Simulation summary

compound & space group & system & theory & remark & result \\
\hline
VW$_{3}$S$_{5}$Se$_{3}$ & P3m1 & neutral vacant W site (site 2 of 3), 36-atom supercell & rVV10 & - & DOS within ~0.4 eV of E$_{F}$ 0.212 states/eV per atom; spin polarization ratio near the Fermi energy -16.98 %; net spin magnetisation per cell 2.73 Bohr magnetons; highest spin magnetic moment among all atomic sites 0.812 Bohr magnetons \\
ZrTiTa2N4 & Pmm2 & - & optB88-vdW & - & DOS within ~0.4 eV of E$_{F}$ 0.379 states/eV per atom \\
AlRu$_{6}$Ti$_{5}$ & Immm & neutral interstitial H, 24-atom supercell & DFT-r2SCAN & - & DOS within ~0.4 eV of E$_{F}$ 0.228 states/eV per atom \\
Cd$_{2}$Zn$_{2}$Ca$_{3}$ & Immm & - & DFT-r2SCAN & - & DOS within ~0.4 eV of E$_{F}$ 0.621 states/eV per atom; excess enthalpy over a mechanical mixture of Immm Ca$_{3}$Zn$_{4}$ and Immm Ca$_{3}$Cd$_{4}$ -0.960 meV/atom \\
Ni$_{7}$Hf$_{3}$ & P-1 & Ti atom occupying a Hf lattice site (12-fold site), x_Ti = 16.7% & AM05 & - & DOS within ~0.4 eV of E$_{F}$ 0.714 states/eV per atom \\
Al$_{5}$W & P6$_{3}$22 & Nb atom occupying a W lattice site, substitution level 1/6 & DFT-r2SCAN & - & DOS within ~0.4 eV of E$_{F}$ 0.173 states/eV per atom \\
SnHfS$_{2}$Te$_{2}$ & P3m1 & As atom occupying a Te lattice site (site 4 of 4), substitution level 1/12 & DFT (LDA) & - & DOS within ~0.4 eV of E$_{F}$ 0.321 states/eV per atom \\
SnV$_{2}$TaS$_{8}$ & P2/m & Al atom occupying a vanadium lattice site (site 2 of 2), substitution level 1/4 & HSE06+D3(BJ) & - & DOS within ~0.4 eV of E$_{F}$ 0.231 states/eV per atom; spin polarization ratio near the Fermi energy 62.18 %; net spin magnetisation per cell 4.014 Bohr magnetons; highest spin magnetic moment among all atomic sites 1.785 Bohr magnetons \\
Al$_{3}$CuNb$_{2}$ & P6$_{3}$/mmc & Pd atom occupying a Cu lattice site, x_Pd = 25% & rev-vdW-DF2 & - & DOS within ~0.4 eV of E$_{F}$ 0.388 states/eV per atom \\
Al$_{3}$Ti$_{2}$Hf$_{4}$C$_{3}$ & C2/c & N atom occupying a C lattice site (site 2 of 2), substitution level 1/6 & HISS & - & DOS within ~0.4 eV of E$_{F}$ 0.253 states/eV per atom \\
AlGa$_{2}$Ca$_{5}$ & Fmmm & - & DFT-PBEsol & - & DOS within ~0.4 eV of E$_{F}$ 0.867 states/eV per atom \\
W$_{2}$Ta$_{2}$S$_{3}$Se$_{5}$ & P3m1 & neutral Se on the S site (site 2 of 3), 36-atom supercell & rVV10 & - & DOS within ~0.4 eV of E$_{F}$ 0.359 states/eV per atom \\
Ta$_{2}$Ti$_{2}$C$_{3}$ & P-1 & - & DFT-PBEsol & - & DOS within ~0.4 eV of E$_{F}$ 0.341 states/eV per atom \\
Mo2As3 & P-6m2 & - & DFT (LDA) & - & DOS within ~0.4 eV of E$_{F}$ 0.302 states/eV per atom \\
Pd$_{9}$Ti$_{2}$Ge & P4/mmm & neutral vacant Ge site, 48-atom supercell & DFT-r2SCAN & - & DOS within ~0.4 eV of E$_{F}$ 0.422 states/eV per atom \\
AgAu$_{2}$Mg$_{2}$ & P4/mbm & In atom occupying an Ag lattice site, substitution level 1/8 & r2SCAN+SOC & - & DOS within ~0.4 eV of E$_{F}$ 0.279 states/eV per atom \\
InPtMg$_{2}$Sr & I4mm & - & HISS & - & DOS within ~0.4 eV of E$_{F}$ 0.441 states/eV per atom \\
Al$_{6}$Ni$_{5}$Pt & Pmmm & neutral vacant Al site (next to 6 Al and 8 Ni), 24-atom supercell & DFT-r2SCAN & - & DOS within ~0.4 eV of E$_{F}$ 0.489 states/eV per atom \\
GdNdO2 & R-3m & - & rMS-RPBEl & - & DOS within ~0.4 eV of E$_{F}$ 0.715 states/eV per atom; spin polarization ratio near the Fermi energy 38.39 %; highest spin magnetic moment among all atomic sites 6.850 Bohr magnetons \\
Sn$_{2}$TaS$_{4}$Se$_{2}$ & C2/m & - & HSE06+D3(BJ) & - & DOS within ~0.4 eV of E$_{F}$ 0.172 states/eV per atom \\
Cr & Im-3m & - & r2SCAN+rVV10 & - & DOS within ~0.4 eV of E$_{F}$ 0.689 states/eV per atom \\
AlIn$_{7}$ & Fm-3m & Tl atom occupying an In lattice site (next to 12 In), substitution level 1/28 & DFT-PBEsol & doubtful & DOS within ~0.4 eV of E$_{F}$ 0.571 states/eV per atom \\
HfW3Mo4N8 & Pm & - & HSE12 & - & DOS within ~0.4 eV of E$_{F}$ 0.246 states/eV per atom \\
Mo$_{2}$NbTaS$_{8}$ & Pmm2 & neutral vacant Mo site (site 1 of 2), 24-atom supercell & rev-vdW-DF2 & - & DOS within ~0.4 eV of E$_{F}$ 0.712 states/eV per atom \\